Computed values

a ferroelectric Pca2_1 Hf0.5Zr0.5O2(001) film sandwiched between Ti-terminated TiN(111) electrodes under short-circuit conditions (8 cation planes thick, ordered alloy, rock-salt TiN strained to fit the film, abrupt single-domain model, polarization counted from cubic fluorite, with W in place of all the outermost cations and 1 O added for each outermost cation at its top interface, polarized toward the top interface, at the interface that the polarization points toward) was studied in r²SCAN+rVV10 (remark: not checked against measurements; the film reconstructed here), where its N_contacts/A for O(film)–Ti(electrode) equals 35.3 per nm², its shortest contact distance between film O and electrode Ti atoms equals 1.89 Å, its average length of interfacial contacts between O atoms of the film and Ti atoms of the electrode equals 2.08 Å, its N_contacts/A for W(film)–Ti(electrode) equals 25.2 per nm², its shortest contact distance between film W and electrode Ti atoms equals 2.70 Å and its average length of interfacial contacts between W atoms of the film and Ti atoms of the electrode equals 3.39 Å.